Simulation summary

With DD-r2SCAN, we obtain for Al on Zr's site next to Ga on Zr's site in monoclinic ZrO2 (P21/c) (in its lowest form at each charge) (remark: not checked against measurements) a defect relaxation volume for q = 0 of -3.9 Å^3, a rate of change of formation energy with (001) in-plane biaxial tensile strain at charge 0 of 256 meV/% and a strain derivative of the defect formation energy under uniaxial tension along [100], charge state 0 of 62 meV/%. With hybrid DFT (HSE06), we obtain for S on C's site next to interstitial F in 4H-SiC (P63mc) (in its lowest form at each charge) (remark: not checked against measurements) a ΔV_rel (q = -1, E_F = E_V) of 18.3 Å^3, a relaxation volume for q = -1, E_F at the CBM of 17.9 Å^3, a strain derivative of the defect formation energy, dE_f/dε, for biaxial tension in the (001) plane, q = -1, E_F at the VBM of -450 meV/%, a lowest slope of formation energy vs. tensile strain among defect orientations, uniaxial stress along [100], charge -1, Fermi level at the valence band maximum of -187 meV/% and a strain coefficient of the formation energy (tension positive) for uniaxial loading along [100] with free lateral relaxation, most positive over orientations, charge -1, Fermi level at E_V of -161 meV/%. Calculations on Sc on Al's site next to Y on Al's site in wurtzite AlN (P63mc) (in its lowest form at each charge) with HSEsol (remark: not checked against measurements) yield a ΔV_rel (q = -1, E_F = E_V) of 21.3 Å^3, a relaxation volume for q = -1, E_F at the CBM of 14.5 Å^3, a strain derivative of the defect formation energy, dE_f/dε, for biaxial tension in the (001) plane, q = -1, E_F at the VBM of -571 meV/%, a lowest slope of formation energy vs. tensile strain among defect orientations, uniaxial stress along [100], charge -1, Fermi level at the valence band maximum of -219 meV/% and a strain coefficient of the formation energy (tension positive) for uniaxial loading along [100] with free lateral relaxation, most positive over orientations, charge -1, Fermi level at E_V of -186 meV/%. With hybrid DFT (HSE06), we obtain for Ca on La's site next to Hf on Al's site in rhombohedral LaAlO3 (R-3c) (in its lowest form at each charge) (remark: rough, as the host's stress is far from linear; not checked against measurements) a ΔV_rel (q = +1, E_F = E_V) of 14.0 Å^3 and a relaxation volume for q = +1, E_F at the CBM of 12.5 Å^3. Calculations on the V_Au–Br complex in cubic purple plague (Fm3̄m, cubic) (Br coordinated by 8 Al) with DFT (r2SCAN) (remark: rough, from a coarse k-mesh) yield a trace of the relaxation volume tensor of 13.9 Å^3. With DD-r2SCAN, we obtain for the S-N pair (S_{N}–Nᵢ) in gallium nitride (ground-state structure at each charge state q) (remark: not checked against measurements) a defect relaxation volume for q = 0 of 20.3 Å^3, a rate of change of formation energy with (001) in-plane biaxial tensile strain at charge 0 of -420 meV/%, a rate of change of the formation energy with uniaxial-stress tensile strain along [100], q = 0, lowest value over orientations of -186 meV/% and a strain derivative of the defect formation energy for uniaxial stress along [100] (tensile strain positive), charge state 0, maximum over defect orientations of -52 meV/%. With DFT (r2SCAN), we obtain for the C-Nb pair (C_{O}–Nb_{Hf}) in baddeleyite-type hafnia (ground-state structure at each charge state q) (remark: not checked against measurements) a ΔV_rel (q = +2, E_F = E_V) of 0.6 Å^3 and a relaxation volume for q = +2, E_F at the CBM of 2.4 Å^3. Calculations on the Be-H pair (Be_{Al}–Hᵢ) in aluminum arsenide (ground-state structure at each charge state q) with DFT (r2SCAN) (remark: not checked against measurements) yield a defect relaxation volume for q = 0 of -0.7 Å^3, a rate of change of formation energy with (001) in-plane biaxial tensile strain at charge 0 of 4 meV/%, a rate of change of the formation energy with uniaxial-stress tensile strain along [110], q = 0, lowest value over orientations of -11 meV/% and a strain derivative of the defect formation energy for uniaxial stress along [110] (tensile strain positive), charge state 0, maximum over defect orientations of 15 meV/%. Calculations on the Al-As pair (Al_{Si}–As_{Si}) in alpha-quartz silica (P3₂21, trigonal) (ground-state structure at each charge state q) with DFT (r2SCAN) (remark: the pair may not be bound; not checked against measurements) yield a ΔV_rel (q = -2, E_F = E_V) of 25.5 Å^3, a relaxation volume for q = -2, E_F at the CBM of -4.3 Å^3, a strain derivative of the defect formation energy, dE_f/dε, for biaxial tension in the (001) plane, q = -2, E_F at the VBM of -75 meV/%, a lowest slope of formation energy vs. tensile strain among defect orientations, uniaxial stress along [100], charge -2, Fermi level at the valence band maximum of -51 meV/% and a strain coefficient of the formation energy (tension positive) for uniaxial loading along [100] with free lateral relaxation, most positive over orientations, charge -2, Fermi level at E_V of -13 meV/%. Calculations on the Al-N pair (Al_{Mg}–N_{O}) in magnesium oxide (ground-state structure at each charge state q) with DD-r2SCAN (remark: the pair may not be bound; not checked against measurements) yield a ΔV_rel (q = +2, E_F = E_V) of 2.9 Å^3 and a relaxation volume for q = +2, E_F at the CBM of 23.6 Å^3. With DFT (r2SCAN), we obtain for the Be-vacancy pair (Be_{B}–V_{B}) in zinc-blende boron nitride (most stable configuration on the diffusion path) (remark: the pair may not be bound; not checked against measurements) a ΔV_rel (q = -4, E_F = E_V) of 7.4 Å^3 and a relaxation volume for q = -4, E_F at the CBM of 5.2 Å^3. With hybrid DFT (HSE06), we obtain for the C-Ge pair (C_{Si}–Ge_{Si}) in β-silicon nitride (ground-state structure at each charge state q) (remark: not checked against measurements) a defect relaxation volume for q = 0 of -7.3 Å^3, a rate of change of formation energy with (001) in-plane biaxial tensile strain at charge 0 of 180 meV/%, a rate of change of the formation energy with uniaxial-stress tensile strain along [100], q = 0, lowest value over orientations of 37 meV/% and a strain derivative of the defect formation energy for uniaxial stress along [100] (tensile strain positive), charge state 0, maximum over defect orientations of 63 meV/%.